DFT results

tetragonal LiRh4In3 in I4/mmm | r2SCAN | mean Bader basin volume (Li): 3.2 Å³ | mean Bader basin volume (Rh): 19.2 Å³ | mean Bader basin volume (In): 15.0 Å³
orthorhombic CsPtO2 in Cmcm | r²SCAN+rVV10 | gap slope with pressure: -5.0 meV/GPa | theoretical gap slope with log volume: 0.11 eV | theoretical least direct gap slope with log volume: 0.15 eV | log moment slope with log volume: 0.14 | hydrostatic bulk modulus: 21.1 GPa
CoNiAl2 in P4/mmm | r2SCAN | nearest neighbours (Co–Al): 2.47 Å | nearest neighbours (Ni–Al): 2.47 Å
trigonal Ca6IrPt in P-31c | r2SCAN | states at Fermi level with spin-orbit coupling: 0.50 per eV per atom | cohesive energy with spin-orbit coupling: 3.41 eV/atom